Simulation summary

Within r2SCAN, Sr$_{5}$Pt$_{2}$Zn$_{5}$ (C2/m, monoclinic) is found to have a ΔH$_{f}$ of -0.47 eV per atom. Within r2SCAN+rVV10, KHoTe$_{2}$ (R$\bar{3}$m, rhombohedral) is found to have a ΔH$_{f}$ of -1.65 eV per atom. Within r2SCAN, Ca$_{2}$NiTeO$_{6}$ (P2$_{1}$/c, monoclinic) is found to have a ΔH$_{f}$ of -2.15 eV per atom. Within r2SCAN+rVV10, CaMg$_{2}$P$_{2}$ (P$\bar{3}$m1, trigonal) is found to have a ΔH$_{f}$ of -1.15 eV per atom. ErPdAs (P6$_{3}$/mmc, hexagonal) was studied in r2SCAN, where its ΔH$_{f}$ equals -1.28 eV per atom. Within r2SCAN, CaGdPt$_{4}$ (F$\bar{4}$3m, cubic) is found to have a ΔH$_{f}$ of -1.09 eV per atom. Within r2SCAN, CaHf$_{2}$P$_{3}$ (P6$_{3}$/mmc, hexagonal) is found to have a ΔH$_{f}$ of -1.43 eV per atom. Within r2SCAN+rVV10, Ba$_{2}$SrIrO$_{6}$ (C2/m, monoclinic) is found to have a ΔH$_{f}$ of -2.37 eV per atom. Within r2SCAN, NiSn7Ge16O48 (C2) is found to have a ΔH$_{f}$ of -1.70 eV per atom. Experimentally, Rb2U2O7 (phase not stated) has a formation enthalpy of -3232 kJ/mol (298.15 K, solution calorimetry). Within r2SCAN, Rb2U2O7 (P21/c) is found to have a ΔH$_{f}$ of -3.05 eV per atom. Within r2SCAN, ThFeCo$_{4}$ (P$\bar{6}$m2, hexagonal) is found to have a ΔH$_{f}$ of -0.05 eV per atom. Lu$_{3}$Ni$_{8}$Al (P6$_{3}$/mmc, hexagonal) was studied in r2SCAN, where its ΔH$_{f}$ equals -0.47 eV per atom. Within r2SCANh, ordered CdTe$_{0.2}$Se$_{0.8}$ (P3m1, trigonal) is found to have a ΔH$_{f}$ of -0.76 eV per atom. CaAg$_{8}$Zn$_{4}$ (I4/mmm, tetragonal) was studied in r2SCAN, where its ΔH$_{f}$ equals -0.14 eV per atom. Sr5Hg3 (I4/mcm) was studied in r2SCAN, where its ΔH$_{f}$ equals -0.44 eV per atom. HfTiAl (P6$_{3}$/mmc, hexagonal) was studied in r2SCAN, where its ΔH$_{f}$ equals -0.34 eV per atom.